Simulation summary

We ran HSE06, on the structure from HSEsol, of the electrons alone, at long wavelengths on ZnBeSe<sub>2</sub> in I-42d and found that its index of refraction calculated with HSE06 is 2.421 and its HSE06 birefringence is 0.027.

We ran HSE06, on the structure from r2SCANh, of the electrons alone, at long wavelengths on orthorhombic CaTiO<sub>3</sub> and found that its index of refraction calculated with HSE06 is 2.244 and its HSE06 birefringence is 0.008. As measured, it has a refractive index of 2.38 (perovskite, at 589 nm, mean index) and a size of the birefringence of 0.017 (perovskite, at 589 nm).

We ran HSE06, on the structure from r2SCANh, of the electrons alone, at long wavelengths on calcite-type GaBO<sub>3</sub> in R-3c and found that its index of refraction calculated with HSE06 is 1.831 and its HSE06 birefringence is 0.088.

When chalcopyrite MgSnAs<sub>2</sub> is calculated with HSE06, on the structure from r2SCAN+rVV10, of the electrons alone, at long wavelengths, the index of refraction calculated with HSE06 is 3.038 and the HSE06 birefringence is 0.109.